[r2SCAN+rVV10] NO adsorbed on α-cristobalite SiO2(101) with 4.9 F per nm², coverage 0.61 per nm², intact: shortest nonbonded distance from adsorbate N to surface Si = 3.40 Å, largest change in N-O bond length on adsorption = -0.001 Å